First-principles data

Q: What does r2SCAN+rVV10//rev-vdW-DF2 give for the splitting of surface-bound Si3H8 into adsorbed SiH3SiHSiH3 and one hydrogen adatom on the silicon-terminated (112) face of tetragonal WSi2 precovered with 12.9 oxygen atoms per square nanometer (slab cell with a surface area of 1.24 nm²) (remark: the same calculation in rev-vdW-DF2 missed its lab check on clean surfaces' barriers; the surface itself rearranges; may include a further rebuilding of the surface)?
A: The ETS − E(separately adsorbed products) is 1.52 eV and the saddle-point energy with respect to the gaseous reactant is 0.34 eV.

Task: estimate the rev-vdW-DF2 result for the reaction Si3H8* → SiH3SiH2SiH2* + H* on Si-terminated MnP-type RhSi(011) (axes b < a < c) precovered with 4.4 PF3 per nm² (slab cell with a surface area of 1.58 nm²) (remark: this method missed its lab check on clean surfaces' barriers; the saddle has no imaginary mode on a rigid slab).
Answer: ETS − E(separately adsorbed products) 0.49 eV